First-principles data

[r²SCAN] polar orthorhombic (Pca21) HfO2 with Mg on 9.38% of the cation sites and compensating vacancies on 4.69% of the O sites, stress-free, one quasi-random Hf29Mg3O61 cell, single domain, axis 1 the long one and 3 along the polarization as counted from fluorite (remark: not checked against measurements; uncertain, as one strain is very soft): piezoelectric constant d31 = 0.5 pm/V, piezoelectric constant d32 = -2.0 pm/V, piezoelectric constant d15 = 2.0 pm/V, piezoelectric constant d24 = 13.8 pm/V
[optB88-vdW//rev-vdW-DF2] reaction BN(C(CH3)(NCH(CH3)2))(CH(CH3)2)* → iPr-amd* + B* on Cu(111), iPr-amd: N,N'-diisopropylacetamidinate (remark: the same calculation in rev-vdW-DF2 missed its lab check): activation barrier from the adsorbed reactant = 2.17 eV
[HSE06 on r2SCAN geometries] InGaZnO4 with an amorphous structure, O atom (bonded to 1 In and 3 Ga; 2.63 Å from the defect) at an O vacancy holding two H (charge +2; as one H on metal and a hydroxyl; the missing O was bonded to 2 In, 1 Ga and 1 Zn; nearest metals In at 2.0 Å, Zn at 2.1 Å, Ga at 2.3 Å, In at 2.8 Å and Zn at 3.2 Å) (remark: such values missed their lab check; a learned potential made the glass): quadrupole coupling C_Q of ¹⁷O = -2.96 MHz
[HSE06 ΔSCF on r2SCAN+rVV10 geometries] a-Si3N4 with 4.3 NH2/nm² and 4.3 NH/nm², N atom (bonded to 2 C and Mo; 3.1 Å above the adsorbate-free surface's top heavy atom; one of 2 alike) of intact adsorbed Mo(NMe2)4, coverage 0.86 per nm² (remark: not checked against measurements; one small patch, and a learned potential made the glass; the surface is metastable, as it has a lower form; partly dissociated, with a bond stretched by over 18%; a bond of the surface opens): core-level N 1s binding-energy shift (relative to N bonded to 2 C and Mo in gaseous Mo(NMe2)4) = -0.14 eV